Relaxed structures from a DFT study of Li on Zn's site next to a vacancy of Se in ZnSe (F-43m)

They can include metastable forms, forms that only their symmetry keeps from distorting, and reference structures, such as a clean host or a free molecule. Many lattices were held, and may come from another functional. Learned potentials proposed many of the starting structures, and made any amorphous part.

A supercell with the defect (1 Li, 107 Se and 107 Zn atoms, charge -1), relaxed in r2SCAN:
215
Lattice="0 16.9995 0 -16.9995 0 0 0 0 16.9995" pbc="T T T"
Zn -11.35 -0.001 0.001
Zn -14.195 2.805 0.023
Zn -8.486 2.822 0.004
Zn -11.329 5.671 0.002
Zn -5.663 5.658 0.003
Zn -0.001 5.65 0.001
Zn -14.177 8.514 0.004
Zn -8.485 8.514 0.007
Zn -2.822 8.504 0.01
Zn -11.342 11.336 0.004
Zn -5.624 11.375 0.009
Zn -0.004 11.389 0.003
Zn -8.495 14.177 0.01
Zn -5.611 16.994 0.002
Li -0.052 16.948 0.052
Zn -2.557 14.44 0.469
Se -4.118 1.29 1.439
Se -15.594 1.405 1.406
Se -9.917 1.413 1.415
Se -7.041 4.208 1.428
Se -1.413 4.234 1.413
Se -12.748 4.251 1.409
Se -15.587 7.083 1.415
Se -9.908 7.092 1.422
Se -4.247 7.082 1.417
Se -7.06 9.94 1.415
Se -1.418 9.933 1.418
Se -12.792 9.959 1.428
Se -9.918 12.753 1.417
Se -4.205 12.794 1.433
Se -15.71 12.882 1.44
Se -12.766 15.587 1.413
Se -7.067 15.582 1.418
Zn -0.455 14.429 2.564
Zn -2.573 16.552 2.57
Zn -14.212 0.02 2.816
Zn -5.577 2.747 2.806
Zn -16.978 2.788 2.815
Zn -11.35 2.823 2.828
Zn -14.176 5.65 2.828
Zn -8.483 5.643 2.822
Zn -2.818 5.65 2.817
Zn -11.357 8.518 2.822
Zn -5.666 8.497 2.829
Zn -0.01 8.504 2.822
Zn -8.502 11.334 2.829
Zn -2.851 11.333 2.849
Zn -14.254 11.423 2.806
Zn -5.666 14.148 2.849
Zn -11.349 14.182 2.817
Zn -8.495 16.99 2.822
Se -1.44 1.289 4.117
Se -15.712 15.559 4.115
Se -12.757 1.404 4.248
Se -7.064 1.404 4.233
Se -15.596 4.243 4.248
Se -9.915 4.241 4.242
Se -4.232 4.226 4.231
Se -12.758 7.085 4.242
Se -7.08 7.074 4.247
Se -1.418 7.081 4.247
Se -15.595 9.935 4.233
Se -9.926 9.92 4.247
Se -12.774 12.768 4.231
Se -1.434 12.793 4.206
Se -9.918 15.582 4.247
Se -4.207 15.565 4.206
Se -4.258 9.907 4.258
Se -7.092 12.742 4.258
Zn -2.806 2.746 5.576
Zn -8.488 2.821 5.649
Zn -14.178 8.512 5.649
Zn -0.009 11.374 5.625
Zn -14.255 14.194 5.575
Zn -5.625 16.99 5.625
Zn -0.004 16.995 5.611
Zn -14.172 2.827 5.652
Zn -5.652 5.646 5.652
Zn -11.335 5.664 5.654
Zn -0.004 5.657 5.663
Zn -8.503 8.496 5.662
Zn -2.829 8.497 5.666
Zn -11.354 11.348 5.652
Zn -5.669 11.33 5.669
Zn -2.849 14.149 5.666
Zn -8.502 14.17 5.666
Zn -11.342 16.996 5.664
Se -1.428 4.207 7.04
Se -12.792 15.571 7.04
Se -15.596 1.403 7.06
Se -9.911 1.41 7.074
Se -4.233 1.404 7.064
Se -12.751 4.248 7.076
Se -7.077 4.242 7.077
Se -15.589 7.089 7.074
Se -9.919 7.081 7.08
Se -4.247 7.074 7.08
Se -12.757 9.922 7.077
Se -7.088 9.911 7.088
Se -1.415 9.939 7.06
Se -4.258 12.742 7.092
Se -15.595 12.766 7.064
Se -9.926 12.753 7.08
Se -7.06 15.584 7.06
Se -1.418 15.581 7.067
Zn -11.331 2.829 8.494
Zn -5.649 2.821 8.488
Zn -0.004 2.822 8.486
Zn -2.822 5.643 8.482
Zn -14.171 5.668 8.494
Zn -8.495 5.665 8.495
Zn -11.334 8.505 8.495
Zn -5.662 8.496 8.503
Zn -0.007 8.514 8.486
Zn -8.503 11.338 8.503
Zn -2.829 11.334 8.502
Zn -14.178 11.35 8.488
Zn -11.357 14.177 8.482
Zn -5.666 14.17 8.502
Zn -0.01 14.177 8.496
Zn -14.177 16.995 8.486
Zn -8.486 16.992 8.486
Zn -2.823 16.99 8.496
Se -12.751 1.413 9.907
Se -7.074 1.41 9.91
Se -1.415 1.413 9.917
Se -15.587 4.248 9.906
Se -9.914 4.249 9.914
Se -4.242 4.241 9.915
Se -12.751 7.086 9.914
Se -7.08 7.081 9.919
Se -1.422 7.092 9.908
Se -15.589 9.925 9.91
Se -9.919 9.92 9.919
Se -4.247 9.92 9.926
Se -12.758 12.758 9.915
Se -7.08 12.753 9.926
Se -1.418 12.753 9.918
Se -15.587 15.585 9.917
Se -9.908 15.577 9.908
Se -4.247 15.582 9.918
Zn -14.171 2.829 11.337
Zn -8.494 2.829 11.331
Zn -2.829 2.823 11.35
Zn -11.334 5.666 11.334
Zn -5.654 5.664 11.335
Zn -0.003 5.67 11.329
Zn -14.171 8.506 11.331
Zn -8.495 8.505 11.334
Zn -11.335 11.346 11.335
Zn -0.003 11.336 11.342
Zn -14.176 14.171 11.35
Zn -2.817 14.182 11.35
Zn -11.329 16.997 11.329
Zn -5.663 16.996 11.342
Zn -0.002 -0.002 11.35
Zn -2.822 8.518 11.357
Zn -5.652 11.348 11.354
Zn -8.481 14.177 11.357
Se -12.746 4.253 12.746
Se -1.41 4.251 12.748
Se -12.748 15.59 12.749
Se -15.58 1.42 12.753
Se -9.906 1.413 12.751
Se -4.248 1.404 12.757
Se -7.076 4.248 12.751
Se -15.587 7.093 12.751
Se -9.913 7.086 12.751
Se -4.242 7.085 12.758
Se -12.751 9.923 12.751
Se -7.077 9.922 12.757
Se -1.428 9.96 12.792
Se -15.596 12.751 12.757
Se -9.914 12.758 12.758
Se -4.231 12.768 12.774
Se -7.04 15.571 12.792
Se -1.413 15.587 12.766
Zn -2.816 0.02 14.213
Zn -11.337 2.829 14.17
Zn -5.652 2.828 14.172
Zn -0.023 2.805 14.195
Zn -14.171 5.663 14.17
Zn -8.494 5.668 14.171
Zn -2.829 5.65 14.176
Zn -11.331 8.506 14.171
Zn -5.649 8.512 14.178
Zn -0.004 8.514 14.177
Zn -14.172 11.348 14.172
Zn -8.487 11.35 14.178
Zn -16.98 14.183 14.212
Zn -11.35 14.171 14.176
Zn -14.195 16.976 14.195
Zn -8.485 16.995 14.177
Zn -2.805 11.425 14.255
Zn -5.574 14.194 14.255
Se -12.753 1.42 15.58
Se -7.06 1.404 15.596
Se -1.407 1.406 15.594
Se -15.58 4.247 15.579
Se -9.907 4.248 15.587
Se -4.248 4.243 15.595
Se -12.751 7.093 15.587
Se -7.075 7.089 15.589
Se -1.415 7.083 15.586
Se -15.596 9.94 15.596
Se -9.91 9.925 15.589
Se -4.233 9.935 15.595
Se -12.757 12.751 15.596
Se -7.064 12.767 15.595
Se -15.594 15.593 15.594
Se -9.917 15.585 15.587
Se -1.441 12.884 15.712
Se -4.114 15.558 15.714
Zn -2.815 2.789 16.978
Zn -14.212 14.184 16.979
